Computed values

compound & system & method & remark & result \\
\hline
OH on Cl-precovered Mo(110) (8.9 Cl/nm²) & 1.12 nm² cell & rev-vdW-DF2 & the layer rearranges into a higher form than its reference, and a lower one may exist & nearest surface Mo distance from adsorbate O 2.10 angstrom; length of the O–H bond in the adsorbed state 0.98 angstrom \\
(3-aminopropyl)triethoxysilane adsorbed on bare β-Mo2N(001) & coverage 0.69 per nm², intact & r2SCAN+rVV10 & the surface is metastable, as it has a lower form & minimum O-Mo distance between adsorbate O and surface Mo 2.35 angstrom; minimum N-Mo distance between adsorbate N and surface Mo 2.27 angstrom; largest change in carbon-oxygen bond length on adsorption 0.050 angstrom; largest change in silicon-oxygen bond length on adsorption 0.038 angstrom; largest Δr(C–C) upon adsorption 0.016 angstrom \\